First-principles data

Q: What does DFT (r2SCAN) give for orthorhombic CaSi₂Y (space group Amm2)?
A: The total magnetic moment per atom is 0.00 μ_B/atom.

Q: What does DFT (r2SCAN) give for orthorhombic IrPS (space group Pca2₁)?
A: The total magnetic moment per atom is 0.00 μ_B/atom.